ordered TiSnS2.5Se1.5 (No. 8), As substitutional on S (site 3 of 4), 1 in 10 | DFT-r2SCAN | unit-cell edge length a: 12.83 angstrom | lattice constant b: 7.477 angstrom | cell length c: 7.280 angstrom | doped-site bond distance d_avg, averaged over the 3 nearest neighbours: 2.471 angstrom | volume change per atom: 5.011 %
gamma-indium(II) selenide, Mg substitutional on Se (site 2 of 2), 1 in 14 | r2SCAN+D3(BJ) | unit-cell edge length a: 4.021 angstrom | cell length c: 24.78 angstrom | doped-site bond distance d_avg, averaged over the 3 nearest neighbours: 2.743 angstrom | volume change per atom: -2.183 %